Simulation summary

r²SCAN gives the (010) surface of SmAcBe2O5 (space group Cc) an E_surf of 1.68 J m-2.
r²SCAN gives L12 Pd3Ti a magnetic moment per atom of 0.00 μB per atom.
r²SCAN predicts that the (01-12) surface of MgRhGa (space group P-3m1) has an E_surf of 0.99 J m-2.
r²SCAN gives a (110)-oriented Ba2O5W surface (space group Pca2_1) an E_surf of 0.51 J m-2.
r²SCAN+U gives AgCu3O2 (space group Ibam) an enthalpy of formation of -0.49 eV atom⁻¹.
GGA-PBEsol predicts that Nb2SeTa (space group P4/nmm) has a ρ of 10.11 g cm⁻³, an energy relative to competing phases of 10 meV atom⁻¹ and a total density of states (TDOS) at E_F of 0.67 per eV per atom.
HSE06 gives LN-type O3SnZn a calculated smallest direct gap of 3.20 eV, a ρ of 6.87 g cm⁻³ and an energy relative to competing phases of 42 meV atom⁻¹. Measurements on it find a band gap of 3.4 eV.
r²SCAN+rVV10 gives the (121) surface of CuGaSi2As4 (space group I-4) an E_surf of 1.00 J m-2.
r²SCAN+rVV10 predicts that K2LiCoH6 (space group P-3m1) has a magnetic moment per atom of 0.00 μB per atom.
r²SCAN gives a (10-12)-oriented LuMg2S3 surface (space group P-3m1) an E_surf of 0.58 J m-2.
r²SCAN gives the (110) surface of CoTaO4 (space group P-421m) (no spin) an E_surf of 1.28 J m-2.
r²SCAN gives PtSSn (space group R3) (temperature: 300) a lattice contribution to the thermal conductivity at 300 K, maximized over direction (Boltzmann equation, r2SCAN functional) of 7.33 W/mK, a κ_L (avg., isotopically pure, 300 K, r2SCAN-BTE) of 6.06 W/mK, a fractional four-phonon contribution to the inverse lifetime of heat-carrying phonons at 300 K from Boltzmann transport theory at the r2SCAN level of 4.4 %, a r2SCAN BTE mean free path Λ_50 at 50% thermal conductivity accumulation at 300 K of 130.4 nm, a r2SCAN phonon thermal conductivity in the a direction at 300 K from Boltzmann transport theory of 5.31 W/mK and a b-axis lattice thermal conductivity at 300 K from the Boltzmann transport equation with r2SCAN of 5.31 W/mK.